Simulation summary

When tetragonal Ca5Ge2P (space group I4/mcm) is calculated with r²SCAN, the Ge 4s electron count per atom (filled states) is 1.6, the mean energy of the filled germanium 4s states measured from the valence band edge is -8.02 eV, the Ge 4p electron count per atom (filled states) is 4.1, the mean energy of the filled germanium 4p states measured from the valence band edge is -1.72 eV, the P 3p electron count per atom (filled states) is 4.9 and the mean energy of the filled phosphorus 3p states measured from the valence band edge is -2.40 eV.

When cubic AgYbFr2F6 (space group Fm-3m) is calculated with r²SCAN, the Ag 4d electron count per atom (filled states) is 9.9, the mean energy of the filled silver 4d states measured from the valence band edge is -0.80 eV, the Yb 5d electron count per atom (filled states) is 1.1, the mean energy of the filled ytterbium 5d states measured from the valence band edge is -4.39 eV, the Yb 4f electron count per atom (filled states) is 13 and the mean energy of the filled ytterbium 4f states measured from the valence band edge is -1.46 eV.

We ran r²SCAN on orthorhombic Pd3Ni2Co (space group Pmmn) and found that its Co 3d electron count per atom (filled states) is 7.6, its barycentre of the filled part of the Co 3d band referenced to the Fermi energy is -2.86 eV, its Ni 3d electron count per atom (filled states) is 8.7, its barycentre of the filled part of the Ni 3d band referenced to the Fermi energy is -2.13 eV, its Pd 4d electron count per atom (filled states) is 9.3 and its barycentre of the filled part of the Pd 4d band referenced to the Fermi energy is -3.29 eV.

When rhombohedral RuLa2Ba (space group R3m) is calculated with r²SCAN, the Ru 4d electron count per atom (filled states) is 7.5 and the barycentre of the filled part of the Ru 4d band referenced to the Fermi energy is -1.74 eV.

We ran r²SCAN on hexagonal SnAuCe (space group P63/mmc) and found that its Sn 5s electron count per atom (filled states) is 1.4, its barycentre of the filled part of the Sn 5s band referenced to the Fermi energy is -7.80 eV, its Sn 5p electron count per atom (filled states) is 3.1 and its barycentre of the filled part of the Sn 5p band referenced to the Fermi energy is -2.48 eV.

We ran r²SCAN on trigonal Hf2BiBa3O9 (space group P-3m1) and found that its Ba 5p electron count per atom (filled states) is 5.9, its mean energy of the filled barium 5p states measured from the valence band edge is -12.28 eV, its Bi 6s electron count per atom (filled states) is 1.4, its mean energy of the filled bismuth 6s states measured from the valence band edge is -8.77 eV, its Bi 6p electron count per atom (filled states) is 1.2 and its mean energy of the filled bismuth 6p states measured from the valence band edge is -5.24 eV.

We ran r²SCAN on tetragonal ZnScY2 (space group P4mm) and found that its Y 4d electron count per atom (filled states) is 2.2, its barycentre of the filled part of the Y 4d band referenced to the Fermi energy is -1.07 eV, its Sc 3d electron count per atom (filled states) is 1.9, its barycentre of the filled part of the Sc 3d band referenced to the Fermi energy is -1.11 eV, its Zn 3d electron count per atom (filled states) is 9.9 and its barycentre of the filled part of the Zn 3d band referenced to the Fermi energy is -7.19 eV.

When tetragonal calcium nickel nitride (space group P42/mmc) is calculated with r²SCAN, the Ni 3d electron count per atom (filled states) is 8.7, the barycentre of the filled part of the Ni 3d band referenced to the Fermi energy is -2.16 eV, the N 2p electron count per atom (filled states) is 4.6 and the barycentre of the filled part of the N 2p band referenced to the Fermi energy is -4.08 eV.

We ran r²SCAN+rVV10 on tetragonal Yb2Cs2AsP (space group P4mm) and found that its Yb 4f electron count per atom (filled states) is 13.8.

When cubic Cr4FeCoS8 (space group F-43m) is calculated with r²SCAN, the Co 3d electron count per atom (filled states) is 7.4, the mean energy of the filled cobalt 3d states measured from the valence band edge is -3.05 eV, the Fe 3d electron count per atom (filled states) is 6.3, the mean energy of the filled iron 3d states measured from the valence band edge is -3.32 eV, the Cr 3d electron count per atom (filled states) is 4.7 and the mean energy of the filled chromium 3d states measured from the valence band edge is -2.77 eV.

When tetragonal AlGaFe2 (space group P4/mmm) is calculated with r²SCAN, the Fe 3d electron count per atom (filled states) is 6.8, the barycentre of the filled part of the Fe 3d band referenced to the Fermi energy is -2.88 eV, the Ga 4s electron count per atom (filled states) is 1.1, the barycentre of the filled part of the Ga 4s band referenced to the Fermi energy is -7.84 eV, the Ga 4p electron count per atom (filled states) is 2.6 and the barycentre of the filled part of the Ga 4p band referenced to the Fermi energy is -4.44 eV.

We ran r²SCAN+rVV10 on Na3TlCe2Se6 (space group C2/m) and found that its Ce 4f electron count per atom (filled states) is 1.1 and its barycentre of the filled part of the Ce 4f band referenced to the Fermi energy is -0.45 eV.